Computed values

crystal, case, theory, remark, C_Q(¹⁷O) [MHz]
amorphous In-Zn-O with In:Zn = 1:2, "O atom (bonded to 2 In and 2 Zn; 2.87 Å from the defect) at an O vacancy holding two H (charge +2; as one H on metal and a hydroxyl; the missing O was bonded to 2 In and 2 Zn; nearest metals In at 2.1 Å, Zn at 2.1 Å, Zn at 2.4 Å, In at 2.8 Å and Zn at 3.0 Å)", HSE06 on r2SCAN geometries, such values missed their lab check; a learned potential made the glass, 1.84